First-principles data

Compound; System; Method; Remark; Result
amorphous indium gallium oxide with an atomic In:Ga ratio of 3:1; "O atom (bonded to 4 In; 3.28 Å from the defect) at an O vacancy holding one H (charge +1; as H on metal; the missing O was bonded to 4 In; nearest metals In at 2.2 Å, In at 2.3 Å, In at 2.3 Å, In at 2.4 Å and In at 3.6 Å)"; LAK on r2SCAN geometries; "such values missed their lab check; a learned potential made the glass"; ¹⁷O quadrupolar coupling constant C_Q -2.63 MHz
amorphous indium zinc oxide with an atomic In:Zn ratio of 1:2; "O atom (bonded to 1 In and 3 Zn; 3.16 Å from the defect) at an O vacancy (charge +2; the missing O was bonded to 5 Zn; nearest metals Zn at 2.0 Å, Zn at 2.1 Å, Zn at 2.1 Å, Zn at 2.5 Å and Zn at 2.5 Å)"; LAK on r2SCAN geometries; "such values missed their lab check; a learned potential made the glass; includes a lasting rearrangement of the glass"; ¹⁷O quadrupolar coupling constant C_Q 2.21 MHz
amorphous InGaZnO4 generated with a cooling rate of 3 K/ps; "O atom (bonded to 3 In and 1 Zn; 3.45 Å from the defect) at an O vacancy holding one H (charge +1; as H on metal; the missing O was bonded to 1 In, 1 Ga and 1 Zn; nearest metals Zn at 1.8 Å, In at 2.0 Å, Ga at 2.5 Å, Ga at 3.3 Å and In at 3.7 Å)"; HSE06 on r2SCAN geometries; "such values missed their lab check; a learned potential made the glass"; ¹⁷O quadrupolar coupling constant C_Q 2.29 MHz
amorphous phase of In-Ga-Zn-O with 1:1:2 cation stoichiometry; "O atom (bonded to 1 In, 1 Ga and 2 Zn; to 1 In, 1 Ga and 1 Zn without the defect; 3.77 Å from the defect) at interstitial H (charge -1; as a hydroxyl; nearest metals Zn at 2.5 Å, Zn at 2.6 Å, Zn at 2.6 Å, Zn at 2.6 Å and In at 2.7 Å)"; r²SCAN; "such values missed their lab check; a learned potential made the glass; it may ionize in a larger cell; metals trap two of the electrons, and in HSE06 such forms are almost never as stable as charge +1; includes a lasting rearrangement of the glass; the sign means little, as η is near 1"; "¹⁷O quadrupolar coupling constant C_Q -2.31 MHz; quadrupole asymmetry parameter η 0.91"